crystal  space group  case  method  calculated bandgap [eV]
Sc2Se2Te  Immm  +1.5% biaxial strain in the (100) plane, other dimensions held  HSE12  1.79